Calculated properties

According to GGA-PBE, CaGe2 (space group #186) (+3% biaxial strain parallel to (0001)) has an atomic volume of 25.1 Å³/atom.